DFT results

3-atom Rh nanocluster on the clean (10-10) face of wurtzite-type ZnO, lowest-energy isomer identified, without surface reaction by PBEsol (remark: the same calculation in r2SCAN+rVV10 missed its lab check) → binding energy per atom against isolated adatoms (positive if bound) 1.35 eV, energy per atom relative to the bulk metal 2.57 eV, binding energy per atom against free atoms (positive if bound) 4.10 eV
SiI2 adsorbed on Ni/Si-terminated NiSi(111) by rev-vdW-DF2 (remark: this method missed its lab check; the surface itself rearranges; a bond is so stretched that an adsorbate may be little more than its pieces; some starts fell apart, so it may be short-lived) → adsorption energy (negative if bound) -2.76 eV, formation energy (against HI(g), SiH4(g) and H2(g)) -2.84 eV
L10 TiGa, (101) surface orientation, [010] transport direction, no grain boundaries, purely diffuse surface scattering by r²SCAN + a Boltzmann size-effect model (remark: not checked against measurements; its bulk resistivity comes from a calculation that missed its lab check) → thin-film resistivity at 295 K (5 nm thick) 17.0 μΩ cm, thin-film resistivity at 295 K (10 nm thick) 14.5 μΩ cm, thin-film resistivity at 295 K (20 nm thick) 13.2 μΩ cm
gaseous IrCp(NCMe), name: (acetonitrile)(cyclopentadienyl)iridium by B2GP-PLYP-D3(BJ)//ωB97X-D3(BJ) (remark: not checked against measurements; spin-contaminated) → adiabatic electron affinity 0.77 eV, anion vertical detachment energy 1.13 eV
one Au atom on free-standing graphene with a six-atom hole (one ring) whose 6 rim atoms each carry one F by HSE06+rVV10 on r²SCAN+rVV10 geometries (remark: the same calculation in r2SCAN+rVV10 missed its lab check; a lower state that displaces an atom of the sheet isn't counted) → binding energy (at its deepest site, against the free atom, positive if bound) 0.26 eV, energy relative to an adatom on the pristine sheet (at its deepest site) 0.04 eV
Ca-Au compound CaAu in #63, r2SCAN-optimized geometry with lattice parameters a < c < b by PBEsol → ballistic conductance per area (across the (001) plane) 0.635 ×10¹⁵ S/m², ballistic conductance per area (across the (100) plane) 0.403 ×10¹⁵ S/m², ballistic conductance per area (across the (010) plane) 0.480 ×10¹⁵ S/m², ballistic conductance per area (across the (110) plane) 0.422 ×10¹⁵ S/m², ballistic conductance per area (across the (101) plane) 0.571 ×10¹⁵ S/m², ballistic conductance per area (across the (011) plane) 0.620 ×10¹⁵ S/m²
indium gallium zinc oxide (InGaZnO4) in #10, Hf-vacancy pair (HfIn–VZn), Ga and Zn ordered in rows, charge 0, spin 1/2, on the In site with 6 O at a mean 2.19 Å, about C1 symmetry, nucleus: Zn with 4 O at 1.97 to 1.99 Å, 1.99 Å from the atom with the most spin by r²SCAN on HSE06 geometries (remark: this charge is never the stable one) → quadrupole coupling eQVzz/h of ⁶⁷Zn 10.1 MHz, net spin on the atom (in its Voronoi cell) 0.006 electrons
a-Al2O3-coated a-InGaZnO4, O vacancy with added N (charge +3; spin moment 2 μB; 2.2 Å into the amorphous Al2O3 from the interface; nearest its centre are N at 0.0 Å, O at 1.2 Å and Al at 2.0 Å) in a stack by PBEsol on HSE06 geometries (remark: atoms' shifts narrowly missed their lab check; one small model of the interface; includes a wider rearrangement of the stack; atoms move off their sites) → initial-state O 1s binding-energy shift caused by the defect (one atom 1.2 Å from the defect's centre) 4.13 eV, initial-state Al 2p binding-energy shift caused by the defect (one atom 2.0 Å from the defect's centre) 1.19 eV, initial-state In 3d binding-energy shift caused by the defect (one atom 2.8 Å from the defect's centre) 1.15 eV, initial-state O 1s binding-energy shift caused by the defect (one atom 2.8 Å from the defect's centre, the 4th highest in value of 4 sorts there) 0.29 eV, initial-state O 1s binding-energy shift caused by the defect (one atom 2.8 Å from the defect's centre, the 3rd highest in value of 4 sorts there) 0.40 eV, initial-state O 1s binding-energy shift caused by the defect (one atom 2.8 Å from the defect's centre, the 2nd highest in value of 4 sorts there) 0.59 eV
methylated a-SiO2 (SiOCH model) with 2.8 Si-CH3 and 1.4 OH per nm², reaction O-H* + Ru(dmpd)2 → O-Ru(dmpd)* + Hdmpd (Ru(dmpd)2 = bis(2,4-dimethylpentadienyl)ruthenium), cell footprint 1.45 nm², gas pressure set to 10 Pa by transition-state theory on rev-vdW-DF2//r²SCAN+rVV10 (remark: this method missed its lab check on sticking probabilities; one patch of a glass that a learned potential made; the saddle may be that of another motion; the slab may have a lower form) → log10 of the net rate per site in s⁻¹, ignoring competing reactions (150 °C) -7.3, log10 of the net rate per site in s⁻¹, ignoring competing reactions (250 °C) -6.1, log10 of the net rate per site in s⁻¹, ignoring competing reactions (350 °C) -5.2, log10 of the net rate per site in s⁻¹, ignoring competing reactions (450 °C) -4.5
monoclinic HfO2 in P21/c, interstitial F, charge -1 by r2SCAN (remark: such values missed their lab check) → initial-state O 1s binding-energy shift from the perfect crystal (one atom 2.3 Å from the defect's centre, the lower in value of 2 sorts there) -0.59 eV, initial-state O 1s binding-energy shift from the perfect crystal (one atom 2.3 Å from the defect's centre, the higher in value of 2 sorts there) -0.44 eV, initial-state O 1s binding-energy shift from the perfect crystal (mean over 2 atoms 2.4 Å from the defect's centre) -0.34 eV, initial-state O 1s binding-energy shift from the perfect crystal (one atom 2.5 Å from the defect's centre) -0.37 eV, initial-state O 1s binding-energy shift from the perfect crystal (one atom 2.6 Å from the defect's centre) -0.15 eV, initial-state O 1s binding-energy shift from the perfect crystal (one atom 2.8 Å from the defect's centre) -0.22 eV
(2×1)-reconstructed Ge(100) surface with each dimer atom capped by a single H, band of the C-H stretch of CH3 bonded to N (the higher in wavenumber of 2 such; 2 modes per cell) at the reacting site after the step Ge-H* + SiMe3(NMe2) → Ge-NMe2* + SiHMe3, A_cell = 1.3 nm² by rev-vdW-DF2 (remark: the product may have lower forms) → harmonic wavenumber (intensity-weighted mean) 2923 cm-1
NO adsorbed on Mo/Si-terminated tetragonal MoSi2(110) by detailed balance with unit sticking on RPBE//rev-vdW-DF2 (remark: the same calculation in rev-vdW-DF2 missed its lab check on binding energies; some starts fell apart, so it may be short-lived) → log10 of the desorption rate constant in s⁻¹ (200 °C) -6.8, log10 of the desorption rate constant in s⁻¹ (300 °C) -2.6, log10 of the desorption rate constant in s⁻¹ (400 °C) 0.3
ligand-exchange pathway from GeH4 + Al(CH3)3 to GeH3CH3 + AlH(CH3)2 in the gas phase by ωB97X-D3(BJ) → Ge-H distance (reacting bond in the first reactant) 1.53 Å, Ge-H Mayer bond order (reacting bond in the first reactant) 0.96, Hirshfeld charge on the Ge in the first reactant 0.24 e, Al-C distance (reacting bond in the second reactant) 1.96 Å, Al-C Mayer bond order (reacting bond in the second reactant) 1.05, Hirshfeld charge on the Al in the second reactant 0.59 e
TiO2(001) (anatase, hydroxylated, terminal OH at 4.7 nm⁻²), F atom (in F5Mo; bonded to Mo, and to Ti of the surface; F-Mo 1.99 Å, F-surface Ti 2.12 Å) of reacted MoF6 (split into F5MoO (with O from the slab, on Ti) and F (on Ti)), θ = 0.78 nm⁻² by HSE06 ΔSCF on r²SCAN+rVV10 geometries (remark: not checked against measurements; the real surface's full reconstruction is left out; other products may be lower) → core-level F 1s binding-energy shift (relative to F bonded to Mo in gaseous MoF6) -1.53 eV
gas-phase reaction CH3C(CH3)C(CH3)CH3 → CH3C(CH2)C(CH3)CH3 + H by rev-vdW-DF2//PBE0-D3(BJ) (remark: not checked against measurements) → reaction enthalpy at 298 K 348.7 kJ/mol
gallium phosphide (GaP) in #216, slip by 1/2[1-10] on the (111) plane, glide-set slip by PBEsol on r²SCAN geometries (remark: not checked against measurements) → unstable stacking fault energy (also relaxed sideways) 1412 mJ/m²